With PET-OMat-S+D3(BJ) (machine-learned potential), we obtain for In5GaP6 (space group #156) (-0.75% [0001] uniaxial strain) a mean atomic volume of 24.6 Å³ per atom. Calculations on Sr4MgTi3O10 (space group #119) with DFT (PBEsol) yield a density of 4.819 g cm⁻³, an average nearest-neighbor distance of 2.093 Å, an a of 3.880 Å, a lattice parameter c of 31.06 Å and a minimum distance from Ti to any other atom of 1.836 Å. With DFT (PBEsol), we obtain for Sb2GaN3 (space group Cm) (on the lattice of In2GaN3) an average nearest-neighbor distance of 2.002 Å and a ⟨dNN⟩ (Sb site, 4-fold coordination) of 2.310 Å. Calculations on L10 FePd with DFT-LDA yield a mean atomic volume of 12.8 Å³ per atom. With DFT (r2SCAN), we obtain for Nb4TaVC2N4 (space group #8) (-1% [100] uniaxial strain) an a of 5.850 Å, a b of 5.675 Å, a lattice parameter c of 7.834 Å, a density of 8.886 g cm⁻³, an average nearest-neighbor distance of 2.203 Å and a shortest Ta nearest-neighbour distance of 2.196 Å. Calculations on Hf2NbNiSi4 (space group #6) with DFT (PBEsol) yield a mean atomic volume of 15.5 Å³ per atom. Calculations on BaCaV2O6 (space group #123) (opposite spins on successive (001) layers) with DFT (PBE) yield a mean atomic volume of 11.7 Å³ per atom. With SevenNet-l3i5 (machine-learned potential), we obtain for PbHfO2F2 (space group #160) a Hill-averaged shear modulus GH of 38.68 GPa, a modulus of elasticity (Hill average) of 102.6 GPa, an elastic stiffness constant C11 of 150.2 GPa, an elastic stiffness constant C12 of 88.14 GPa, an elastic stiffness constant C13 of 65.67 GPa and an elastic stiffness constant C33 of 146.7 GPa.